First-principles data

NaI(100) [Fm3̄m]/GeO₂(101̄1) [P3₁21] / r2SCAN+rVV10 / work of separation 0.25 J/m² / interface dipole -0.92 eV
I41md TaAs(001) on I4/mcm W5Si3(100) / r2SCAN+rVV10 (remark: the work of separation and contact potential missed their lab checks) / work of separation 2.48 J/m² / contact potential -0.06 eV
CuAu(101) on SiO2(111) (α-cristobalite structure) / r2SCAN+rVV10 (remark: this method failed a lab check: a work of adhesion's change between two substrates) / work of separation 0.24 J/m² / work of adhesion (at most twice the metal's surface energy) 0.24 J/m²
Cmcm ZrSi2(010) on R-3c NaNO3(10-14) / r2SCAN+rVV10 (remark: this method failed a lab check: work of separation) / work of separation 2.41 J/m²